Calculated properties

HSE06+D3(BJ) predicts that WNbS2Se2 (P-6m2) has a minimum optical phonon frequency ω_min at the Γ point (imaginary modes negative) of 31.02 cm^-1.

MACE-MPA-0 (machine-learned potential) predicts that Ga₂N₄ScY (P4mm, #99) has a volume of 12 Å^3/atom.

PBEsol predicts that IrP₂RhS₂ (P2₁, #4) has an ε(0) of 19.

BEEF-vdW predicts that Cd₃S₃TeZn (P3m1, #156) (-3% biaxial strain in the (0001) plane) has a volume of 26 Å^3/atom.

PET-OMAD-S (machine-learned potential) predicts that As₃Be₂PSn₂ (C2, #5) has a bulk modulus of 66 GPa.

r2SCAN predicts that BaMgBiF (P4/nmm) (+2% biaxial strain in the (001) plane, other dimensions held) has a strain energy E_s of 6.506 meV per atom and an average of the two in-plane principal stresses (tension taken as positive) of 1.847 GPa.

PBEsol predicts that CN₃V₄ (Cmm2, #35) (remark: without LO-TO splitting) has a maximum zone-center phonon frequency (no LO-TO splitting) of 690 cm^-1.

r²SCAN0 predicts that cubic indium(III) phosphide (F-43m, #216) (-2% biaxial strain in the (110) plane) has a calculated band gap E_g of 2.5 eV. Experimentally, unstrained InP (F-43m) has a band gap of 1.29 eV (298 K).

HSE06 gives Al₃Ti₂W (P-3m1, #164) a calculated band gap E_g of 0.0 eV.

BEEF-vdW gives Ge₂HfSb₂Zr (P4mm, #99) an electronic density of states near the Fermi level (within about 0.2 eV) of 0.362 states/eV per atom.

r2SCAN gives HfIr₂Si₂ (I4/mmm, #139) (on the lattice of HfNi2Si2) (remark: without LO-TO splitting) a maximum zone-center phonon frequency (no LO-TO splitting) of 718 cm^-1.

r2SCAN predicts that LaLuScCd3 (I4/mmm) (remark: without LO-TO splitting) has a maximum zone-center phonon frequency (no LO-TO splitting) of 174 cm^-1.